Compound & Symmetry & System & Theory & Calculated energy gap [eV] \\
\hline
YAg2In4 & P4/mmm & on the lattice of ScAg2In4 & hybrid DFT (HSE06) & 0.00 \\
Ba$_{4}$La$_{2}$AlInO$_{2}$ & I4/mmm & - & hybrid DFT (HSE06) & 0.00 \\
V4SeS7 & R3m & - & rev-vdW-DF2 & 0.00 \\
Nb$_{4}$GeSn$_{3}$ & P$\bar{4}$3m & - & BLYP & 0.00 \\